First-principles data

| Compound | Space group | Functional | Result |
|---|---|---|---|
| Ca₄Pd₃Au | Pmm2 | DFT-r2SCAN | average Ca Bader charge 1.36 e; average Pd Bader charge -1.37 e; average Au Bader charge -1.34 e |
| Rb₃Rh₂H₉ | P6₃/mmc | DFT-r2SCAN | average Rb Bader charge 0.82 e; average Rh Bader charge 0.18 e; average H Bader charge -0.32 e |